Computed values

cubic ZrPtAuIn in F$\bar{4}$3m was studied in r2SCAN, where its ħω_p equals 5.30 eV, its root mean square (RMS) electron velocity on the Fermi surface equals 6.84 ×10⁵ m/s and its ρ$_{0}$ × λ equals 12.5 ×10⁻¹⁶ Ω m². monoclinic Rh$_{2}$GeAs in P2$_{1}$/m was studied in r2SCAN, where its ħω_p equals 3.57 eV, its root mean square (RMS) electron velocity on the Fermi surface equals 6.72 ×10⁵ m/s, its ρ$_{0}$ × λ equals 26.6 ×10⁻¹⁶ Ω m², its ħω_p,min equals 2.21 eV, its plasma frequency along the direction where it is highest equals 4.85 eV and its resistivity scaling figure of merit ρλ for the best axis equals 14.8 ×10⁻¹⁶ Ω m².